First-principles data

## BaTe2O6 (Cmcm, #63)
r2SCAN+rVV10 results
net spin moment: 0.0 Bohr magnetons per atom